We ran ωB97X-D3(BJ) on gaseous RuH2Cl2⁻ (doublet, anion of: dichlorodihydridoruthenium) and found that its centre-to-ligand Ru–H distance is 1.534 angstrom, its centre-to-ligand Ru–Cl distance is 2.317 angstrom, its θ(Cl–Ru–Cl) is 167 degrees, its chlorine–ruthenium–hydrogen angle is 95 degrees and its θ(H–Ru–H) is 71 degrees.